First-principles data

- rhombohedral V3C2 in No. 167: r2SCAN phonon-limited in-plane resistivity ρ_ab at 300 K 93.06 μΩ·cm, phonon-limited resistivity along the c axis at 300 K 32.86 μΩ·cm, λ_ep 0.758, 300 K electron mean free path 2.042 nm